DFT results

| compound | case | theory | remark | E$_{B}$(W 4f7/2) (E$_{F}$ = 0, calibrated to one experimental line) [eV] | W 4f7/2 core-level shift with respect to the substrate line [eV] |
|---|---|---|---|---|---|
| bare W(110) | surface W atom (bonded to H and 10 W, and to C and Ga of the adsorbate; level with the adsorbate-free surface's top heavy atom) beside reacted GaEt3 (split into C4H10Ga (on W) and C2H5 (on W)), coverage 0.88 per nm² | PBEsol ΔSCF on r2SCAN+rVV10 geometries | its lab check passed, but had no case like this; other products may be lower | 31.29 | -0.10 |